Calculated properties

BaCaTiSnO₆ (F4̄3m, no. 216) / LDA (remark: doubtful: the cell and its end members may not have kept one structure) / ΔE_mix vs. Fm3̄m Ba₂TiSnO₆ and Fm3̄m Ca₂TiSnO₆: 13.52 meV/atom